First-principles data

B3LYP-D4/C-PCM with no outer waters gives aqueous [Zr(C8H4O4)(OH)2(H2O)3] (capped octahedral, singlet, ligand bound by 2 carboxyl O; ligand, in any protonation state: phthalate) a highest vibrational wavenumber in the harmonic approximation of 3822 cm^-1.
B3LYP-D4/C-PCM with no outer waters gives [GaF₃(OH)(H₂O)]- (solvent: water) (trigonal bipyramidal, spin multiplicity 1) a highest vibrational wavenumber in the harmonic approximation of 3824 cm^-1.
B3LYP-D4/C-PCM with no outer waters gives [Cr(C₂H₄NO₂)(OH)(H₂O)₃]⁺ dissolved in water (octahedral, quartet, ligand bound by 1 amine N and 1 carboxyl O; ligand, in any protonation state: glycinate) a highest vibrational wavenumber in the harmonic approximation of 3805 cm^-1.
B3LYP-D4/C-PCM with no outer waters gives aqueous [Ni(NH2OH)(OH)(H2O)4]⁺ (octahedral, triplet, ligand bound by 1 amine N, protonated at O on N; ligand, in any protonation state: hydroxylamine) a highest vibrational wavenumber in the harmonic approximation of 3828 cm^-1.
B3LYP-D4/C-PCM with no outer waters predicts that aqueous [In(C2H3N3)2(OH)(H2O)3]²⁺ (octahedral, singlet, ligand bound by 2 ring N, protonated at ring N ×2; ligand, in any protonation state: 1,2,4-triazole) has a highest vibrational wavenumber in the harmonic approximation of 3806 cm^-1.
B3LYP-D4/C-PCM with no outer waters predicts that aqueous [Co(H2PO4)2(H2O)4]⁺ (octahedral, singlet, ligand bound by 2 phosphoryl O, protonated at phosphoryl O ×4; ligand, in any protonation state: phosphate) has a highest vibrational wavenumber in the harmonic approximation of 3772 cm^-1.
B3LYP-D4/C-PCM with no outer waters gives aqueous [Fe(H3SiO4)2(H2O)4] (octahedral, quintet, ligand bound by 2 O, protonated at O ×6; ligand, in any protonation state: silicate) a highest vibrational wavenumber in the harmonic approximation of 3834 cm^-1.
B3LYP-D4/C-PCM with no outer waters gives [Bi(C₆H₄O₇)(H₂O)₃]- (solvent: water) (distorted pentagonal pyramidal, singlet, ligand bound by 1 alcohol O and 2 carboxyl O; ligand, in any protonation state: citrate) a highest vibrational wavenumber in the harmonic approximation of 3820 cm^-1.
B3LYP-D4/C-PCM with no outer waters predicts that the aqueous [Ru(C₂H₃N₃)₂(H₂O)₄]²⁺ ion (octahedral, singlet, ligand bound by 2 ring N, protonated at ring N ×2; ligand, in any protonation state: 1,2,4-triazole) has a highest vibrational wavenumber in the harmonic approximation of 3814 cm^-1.
B3LYP-D4/C-PCM with no outer waters predicts that the aqueous [Ba(C₆H₆O₇)(H₂O)₈] complex (distorted bicapped square antiprismatic, singlet, ligand bound by 1 alcohol OH and 1 carboxyl O, protonated at carboxyl O and coordinated alcohol O; ligand, in any protonation state: citrate) has a highest vibrational wavenumber in the harmonic approximation of 3852 cm^-1.
B3LYP-D4/C-PCM with no outer waters gives aqueous [Ca(NH2OH)(OH)(H2O)6]⁺ (dodecahedral, singlet, ligand bound by 1 amine N, protonated at O on N; ligand, in any protonation state: hydroxylamine) a highest vibrational wavenumber in the harmonic approximation of 3852 cm^-1.
B3LYP-D4/C-PCM with no outer waters gives aqueous [La(HSO4)(H2O)7]²⁺ (square antiprismatic, singlet, ligand bound by 1 sulfuryl O, protonated at sulfuryl O; ligand, in any protonation state: sulfate) a highest vibrational wavenumber in the harmonic approximation of 3840 cm^-1.
B3LYP-D4/C-PCM with no outer waters predicts that [Mo(C₂H₅O₇P₂)(OH)(H₂O)₃]- (solvent: water) (octahedral, quartet, ligand bound by 2 phosphoryl O, protonated at alcohol O and phosphoryl O; ligand, in any protonation state: 1-hydroxyethane-1,1-diphosphonate) has a highest vibrational wavenumber in the harmonic approximation of 3802 cm^-1.
B3LYP-D4/C-PCM with no outer waters gives aqueous [Mn(C3H4N2)2(H2O)4]²⁺ (octahedral, sextet, ligand bound by 2 ring N, protonated at ring N ×2; ligand, in any protonation state: imidazole) a highest vibrational wavenumber in the harmonic approximation of 3837 cm^-1.
B3LYP-D4/C-PCM with no outer waters gives the aqueous [Zn(C₅H₇O₂)₂(H₂O)₂] complex (octahedral, singlet, ligand bound by 4 carbonyl O; ligand, in any protonation state: acetylacetonate) a highest vibrational wavenumber in the harmonic approximation of 3835 cm^-1.
B3LYP-D4/C-PCM with no outer waters predicts that aqueous [Hg(NO3)(OH)(H2O)2] (distorted seesaw, singlet, ligand bound by 1 O; ligand, in any protonation state: nitrate) has a highest vibrational wavenumber in the harmonic approximation of 3840 cm^-1.
B3LYP-D4/C-PCM with no outer waters predicts that [Ge(C₇H₄O₃)(OH)₃]- (solvent: water) (trigonal bipyramidal, singlet, ligand bound by 1 carboxyl O and 1 phenolic O; ligand, in any protonation state: salicylate) has a highest vibrational wavenumber in the harmonic approximation of 3801 cm^-1.
B3LYP-D4/C-PCM with no outer waters predicts that [VO(H₃SiO₄)(H₂O)₄]⁺ dissolved in water (distorted octahedral, doublet, ligand bound by 1 O, protonated at O ×3; ligand, in any protonation state: silicate) has a highest vibrational wavenumber in the harmonic approximation of 3811 cm^-1.